formula & symmetry & system & functional & remark & result \\
\hline
Ga substituting for one Sc atom at a depth of 2.6 Å in Al/Sc-terminated Al3Sc(111) & - & - & BEEF-vdW on rescaled rev-vdW-DF2 geometries & the same calculation in rev-vdW-DF2 missed its lab check on pure metals & substitution energy E_sub with GaH3 gas minus 3/2 H2 as the Ga reservoir and solid Sc as the Sc reservoir 0.89 eV; ΔE_seg (this site minus the equivalent site at 4.9 Å depth) -0.51 eV \\
gaseous VI2 & - & name: vanadium diiodide & ωB97M-V without VV10//ωB97X-D3(BJ) & - & net dipole moment 0.00 D \\
alpha-aluminium oxide & - & yttrium substituting for aluminum (Y_{Al}), charge +1, spin 1/2, about C1 symmetry, nucleus: Y with 8 O at 2.06 to 3.07 Å, part of the defect, 4.19 Å from the atom with the most spin & r2SCAN on HSE06 geometries & the isotropic part lacks core polarization & isotropic part of the ⁸⁹Y hyperfine tensor -7.07 MHz; ⁸⁹Y uniaxial hyperfine constant (A∥ − a_iso)/2 -3.81 MHz \\
amorphous InGaZnO4 (cooled at 3 K/ps) & - & O atom (bonded to 2 In and 1 Ga at 1.84 to 2.16 Å), defect-free, quenched sample 2 & r2SCAN with semicore states & such values missed their lab check; a learned potential made the glass & C_Q(¹⁷O) 4.82 MHz \\
HfSiO4 & I41/amd & N on O's site next to interstitial H, charge +1, spin 1/2, about C1 symmetry, nucleus: Hf with 7 O at 2.04 to 2.30 Å, 1 N at 2.23 Å and 1 H at 2.55 Å, 2.23 Å from the atom with the most spin & r2SCAN on HSE06 geometries & this charge is never the stable one & local spin population from Voronoi analysis -0.010 electrons \\
amorphous indium-zinc oxide (1:3 In:Zn) & - & In atom (neighbours O at 2.12, 2.19, 2.20, 2.20, 2.24 and 2.33 Å; nearest metal Zn at 2.96 Å; 4.71 Å from the defect) at an O vacancy holding two H (charge +1; as two H on metals; the missing O was bonded to 4 Zn; nearest metals Zn at 1.7 Å, Zn at 2.0 Å, Zn at 2.5 Å, Zn at 3.2 Å and Zn at 3.5 Å) & HSE06 on r2SCAN geometries & a learned potential made the glass; the structure isn't a minimum in HSE06; this method's Ga and In couplings were 30 to 70% too small in two measured radicals; the isotropic part lacks core polarization; this form is never the stable one in HSE06 & A_iso(¹¹⁵In) -25.0 MHz; A_min(¹¹⁵In) (hyperfine principal value of smallest magnitude) -24.3 MHz; A_mid(¹¹⁵In) (hyperfine principal value of intermediate magnitude) -25.2 MHz; A_max(¹¹⁵In) (hyperfine principal value of largest magnitude) -25.6 MHz \\
Si–O bond-breaking reaction in the etching of SiO2 by aqueous HF2⁻ with NH4⁺, modeled by the SiF3-OSiH3 cluster & - & associative route in 1 M pre-associated etchant with 3 extra explicit solvent waters & PBE0-D3(BJ)/SMD//B3LYP-D4 & this method missed its lab check & relative Gibbs energy of the pre-reactive complex (25 °C, separated reactants as zero) 24.1 kJ mol⁻¹; ΔG at 25 °C from the separated reactants to the first transition state (Si–F bond formation with hydrogen transfer) 29.1 kJ mol⁻¹; free-energy difference at 25 °C (first intermediate, an adduct, minus separated reactants) -12.3 kJ mol⁻¹; G(TS2) − G(separated reactants) at 25 °C (TS2: Si–F formation + 3 H transfers) 12.7 kJ mol⁻¹; Gibbs free energy of the second intermediate (adduct) relative to the separated reactants at 25 °C -24.5 kJ mol⁻¹; Gibbs free energy of TS3 (Si-O bond cleavage) relative to the separated reactants at 25 °C -7.4 kJ mol⁻¹ \\
cadmium(II) sulfide & P63mc, no. 186 & inversion domain boundary of the type IDB* on (10-10), 3% out-of-plane compression, with work against the resulting constant stress counted in the energy, periodic array with 28 Å spacing & HSE06 on r2SCAN geometries & not checked against measurements & calculated band gap of the perfect crystal 2.188 eV \\
S solute atom at the [001] symmetric tilt Σ5 (310) grain boundary in face-centred cubic Ag & - & lowest-energy site, one solute atom per 1.07 nm² & r2SCAN & - & distance from the S solute to the nearest Ag atom 2.54 Å; Bader charge of the S solute -0.71 e; S solute Voronoi volume 18.4 Å³ \\
acetic acid adsorbed on Si(100)-(2×1), with one Cl on each dimer atom & - & non-dissociative adsorption, θ = 0.85 nm⁻² & ωB97M-V//r2SCAN+rVV10 & not checked against measurements & binding energy to the surface (negative if bound) -0.39 eV \\
splitting of chemisorbed CH3CH2CH2 into adsorbed CH3CH2CH and a hydrogen adatom on Al-terminated Al3Ta(110) & - & - & rev-vdW-DF2 & - & TS C···H distance (bond cleavage) 1.68 Å; magnitude of the imaginary frequency at the transition state in the rigid-slab approximation 813 cm^-1; q_ads(TS), net Bader charge -1.59 e; ZPE correction to E_a,fwd -0.18 eV \\
one Al atom on free-standing monolayer h-BN with a single B vacancy whose 3 rim atoms are replaced by O & - & where it lands, in a periodic sheet of 71 atoms & HSE06+rVV10 on r2SCAN+rVV10 geometries & - & E_HOMO vs. vacuum level on the side with the atom -3.35 eV; LUMO energy relative to the vacuum level on the atom's side -1.61 eV \\
indium-doped germanium (Fd-3m) with a substitutional dopant concentration of 8.1×10²⁰ cm⁻³ (1.85 at.%) & - & ordered neutral dopants, r2SCAN lattice parameters of the pristine host, site symmetry -43m & r2SCAN & not checked against measurements & average In nearest-neighbor distance 2.549 Å; off-centre displacement of indium 0.00 Å; average bond length of the replaced host atom before doping 2.458 Å \\
antipolar HfO2 (orthorhombic, Pbca, No. 61) with site occupancies of 12.5% La (cation) and 6.25% F (anion) & - & σ = 0, single SQS configuration, Hf28La4O60F4 & HSE06 on r2SCAN+rVV10 geometries & not checked against measurements & ΔE relative to the polar Pca2_1 phase -4.2 meV per formula unit \\
reaction MoOCl4(g) + 5 BH3(g) → Mo(s) + 4 BH2Cl(g) + BH2OH(g) + 2 H2(g) & - & - & ωB97M-V with measured sublimation enthalpies & this method missed its lab check & change in enthalpy on reaction, ΔH, at 298 K -6.19 eV \\
gaseous W(OMe)3 & - & name: trimethoxotungsten & PBE0-D3(BJ)//ωB97X-D3(BJ) & not checked against measurements & ionisation energy (vertical) 6.09 eV; first adiabatic ionization energy 5.40 eV; adiabatic electron affinity (AEA) 0.29 eV; E(neutral) − E(anion) at the anion's equilibrium geometry 0.46 eV \\
Pca2_1 Hf0.5Zr0.5O2 (111) slab in vacuum (5 cation layers) & - & polar axis c, Hf and Zr in alternate planes, at +1.5% biaxial strain, with 1 × (OH⁻ added on the positive face and H⁺ added on the negative face) per 47 Å² cell & r2SCAN+rVV10 & not checked against measurements & cation sublattice layer spacing L1–L2 (L1 at the positive face of the polarization P) 2.930 Å; cation sublattice layer spacing L2–L3 (L1 at the positive face of the polarization P) 2.904 Å; cation sublattice layer spacing L3–L4 (L1 at the positive face of the polarization P) 2.914 Å; cation sublattice layer spacing L4–L5 (L1 at the positive face of the polarization P) 2.900 Å \\
COH* → OH* + C* on Pt(111) & - & - & optB88-vdW//rev-vdW-DF2 & the same calculation in rev-vdW-DF2 missed its lab check & E_a from the adsorbed reactant 2.02 eV \\
the gas-phase dissociative ionization e⁻ + CMe → C⁺ + CH3 + 2 e⁻ & - & - & ωB97M-V//ωB97X-D3(BJ) & not checked against measurements & reaction threshold energy from thermochemistry at 0 K 15.10 eV \\
amorphous HfO2 with 6.7 OH/nm² & - & (cyclopentadienyl)tris(dimethylamido)hafnium adsorbed on a full inhibitor layer of aniline (bound by aniline + OH* → C6H6N* + H2O; 4.2 per nm²), less one molecule per cell,, lateral cell area: 1.19 nm² & rev-vdW-DF2//r2SCAN+rVV10 & not checked against measurements; one patch of a glass that a learned potential made & molecular adsorption energy (negative if bound) -0.72 eV \\
zinc telluride & F-43m, no. 216 & coherent twin boundary on (111), rotation twin, +3% strain along the plane normal (tension positive), mechanical work at that constant stress taken into account & HSE06 on r2SCAN geometries & - & −eΔφ across the fault, going toward the cation face (φ = electrostatic potential) -0.004 eV \\
single Na impurity in phosphosilicate glass at 1 P : 8 Si & - & q = +1, mean over supercells & DD-PBE0 on r2SCAN geometries & not checked against measurements; the glass is a bond-switching model & diffusion barrier for 10 Å of travel starting at the global-minimum site 0.95 eV \\
short-circuited MoN(0001)/Pca2_1-Hf0.5Zr0.5O2(001)/MoN(0001) heterostructure with each electrode terminated by its N plane & - & ferroelectric: ordered alloy, 8 cation layers, single domain, electrodes: NiAs-type MoN strained to the ferroelectric, interfaces: abrupt, polarization reference: cubic fluorite & PBEsol with a finer k-mesh on r2SCAN+rVV10 geometries & the same calculation in r2SCAN+rVV10 missed its lab check; the electrode is strained by up to 8.1%; an electrode reconstructed; includes any change in the interface's bonding & n-type Schottky barrier for P away from the electrode relative to P toward it -0.35 eV \\
gas-phase dissociation GaBr3(NCMe) → GaBr2(NCMe) + Br & - & NCMe: acetonitrile & r2SCAN-D4//ωB97X-D3(BJ) & not checked against measurements & BDE at 0 K 3.73 eV \\
Si2N2O in non-crystalline form & - & reaction Si-N + HBr → Si-Br + H-N of one molecule with one Si-N bond, one representative scissile bond of 1.76 Å making angles of 134° and 139° at N, first shells: 1 O and 3 N around the attacked Si, 3 Si around the leaving N & r2SCAN+rVV10 & this method missed its lab check on reaction energies; a learned potential made the glass; the molecule splits at another bond first & overall reaction energy from the free gas molecule and guest-free glass to the product (negative if downhill) 1.97 eV \\
gaseous InMe3(OH2)⁺ & - & doublet, cation of: aquatrimethylindium & ωB97X-D3(BJ) & - & shortest center-to-ligand In-C distance 2.098 Å; maximum centre-to-ligand In–C distance 2.599 Å; R_In–O 2.346 Å; θ_min(C–In–C) 96 °; ∠(C–In–C)_max 162 °; smallest carbon–indium–oxygen angle 93 ° \\
the reaction Al(CH3CH(CH2)CH3)3I* → Al(CH3CH(CH2)CH3)3* + I* on Al-terminated θ-CuAl2(001) & - & - & optB88-vdW//rev-vdW-DF2 & the same calculation in rev-vdW-DF2 missed its lab check & E_a from the adsorbed reactant 0.42 eV \\
pair of neutral Si and Pb atoms in vacuum & - & lowest state identified, atoms colliding head-on, vs. initial relative kinetic energy & scalar-relativistic LDA & not checked against measurements & distance of closest approach r_0 at E = 300 eV 0.832 Å; distance of closest approach r_0 at E = 1000 eV 0.590 Å; distance of closest approach r_0 at E = 3000 eV 0.4108 Å \\
hydrogen interstitial (H_i) in a-In-Ga-Zn-O with In:Ga:Zn = 1:4:1 & - & realization no. 3 of the 174-atom cell, electron chemical potential at the CBM, atomic reference ½H2 & r2SCAN & a learned potential made the glass; the activation energy is too high, to judge by measurements & combined formation (lowest) and long-range migration energy, E_f + E_b, in the +1 charge state 0.68 eV \\
rutile germanium oxide & - & oxygen monovacancy paired with a germanium monovacancy (V_{O}–V_{Ge}), charge -2, atom: Ge with 6 O at 1.76 to 1.99 Å, 2.7 Å from the defect & r2SCAN & - & QTAIM atomic charge of Ge in the ground state 2.59 e; Bader charge difference Δq of Ge (defective minus pristine crystal) 0.01 e \\
BH3 on unpassivated, bare Ir(111) & - & coverage 0.98 per nm², reacted: split into BH (on Ir) and 2 × H (on Ir), 2 B-H bonds opened & r2SCAN+rVV10 & this method missed its lab check; counts from the monomer, though the vapour can be largely dimers; other products may be lower & energy change on reactive adsorption of the gas-phase molecule (negative if exothermic) -3.41 eV \\
cubic Y2O3 & Ia-3 & Cl on O's site, charge +1 & r2SCAN & - & Bader effective charge of an individual O atom at a distance of 4.7 Å from the defect center -1.45 e; Bader effective charge of an individual O atom at a distance of 4.9 Å from the defect center -1.46 e \\